First-principles data

- orthorhombic barium carbonate [Pnma, orthorhombic]: hybrid DFT (HSE06) computed band gap 6.27 eV